DFT results

| formula | system | method | remark | result |
|---|---|---|---|---|
| cubic HfO₂ (111) slab model (space group P-43m, 5 cation layers, no substrate) | at -3% biaxial strain, bare, held to its symmetry | r2SCAN+rVV10 | not checked against measurements; keeps its phase only while its symmetry is held | mean bond length of O bound to 3 cations (at the polarization's positive face) 2.17 Å; mean Bader charge of O bound to 3 cations (at the polarization's positive face) -1.35 e; mean bond length of O bound to 4 cations (at the polarization's positive face) 2.19 Å; mean Bader charge of O bound to 4 cations (at the polarization's positive face) -1.35 e |
| free-standing (110) slab of cubic (Fm-3m) ZrO₂ with 12 cation layers | uncovered surfaces, symmetry kept fixed | r2SCAN+rVV10 | not checked against measurements; keeps its phase only while its symmetry is held | mean bond length of O bound to 3 cations (at the surface) 2.16 Å; mean Bader charge of O bound to 3 cations (at the surface) -1.32 e |
| isolated slab with 5 metal-atom layers built from bulk ferroelectric Pca21 Hf₀.₅Zr₀.₅O₂ in the (111) orientation | polar c axis, layer-by-layer Hf/Zr ordering, 2 adsorbed H₂O per face per 45 Å² surface unit cell | r2SCAN+rVV10 | not checked against measurements | mean bond length of O bound to 3 cations (at the polarization's positive face) 2.12 Å; mean Bader charge of O bound to 3 cations (at the polarization's positive face) -1.32 e; mean bond length of O bound to 4 cations (at the polarization's positive face) 2.19 Å; mean Bader charge of O bound to 4 cations (at the polarization's positive face) -1.35 e; mean bond length of OH bound to 1 cation (at the polarization's positive face) 2.06 Å; mean Bader charge of OH bound to 1 cation (at the polarization's positive face) -0.66 e |
| substrate-free film with 6 layers of cations cut parallel to (100) from a theta-phase Al₂O₃ crystal (C2/m) | Miller indices referred to a 11.8 × 2.9 × 5.6 Å cell, clean surface | r2SCAN+rVV10 | not checked against measurements | mean bond length of O bound to 3 cations (at the surface) 1.87 Å; mean Bader charge of O bound to 3 cations (at the surface) -1.66 e |
| unsupported (010) thin film of β-phase (C2/m) Ga₂O₃ with a thickness of 10 cation layers | indexed with a = 12.2 Å, b = 3.0 Å, c = 5.8 Å, coverage of 4 H₂O per 69 Å² on each surface | r2SCAN+rVV10 | not checked against measurements | mean bond length of O bound to 3 cations (at the surface) 1.90 Å; mean Bader charge of O bound to 3 cations (at the surface) -1.29 e; mean bond length of OH bound to 1 cation (at the surface) 1.84 Å; mean Bader charge of OH bound to 1 cation (at the surface) -0.65 e; mean bond length of OH bound to 2 cations (at the surface) 1.92 Å; mean Bader charge of OH bound to 2 cations (at the surface) -0.65 e |